DFT results

crystal  system  theory  remark  surface energy (mean of both faces, relative to the crystal and free H2O at 0 K) [J/m²]  energy relative to the bulk monoclinic (P21/c) phase and free H2O at 0 K [meV per cation]
unsupported 8-cation-layer (101) slab cleaved from ferroelectric o-Hf$_{0.5}$Zr$_{0.5}$O$_2$ (Pca21)  polar axis c, Hf and Zr in alternate planes, with 3 H2O taken up on each face and 1 × (H⁺ taken off on the positive face and H⁺ added on the negative face) per 37 Å² cell  r²SCAN+rVV10  not checked against measurements  -0.10  10.3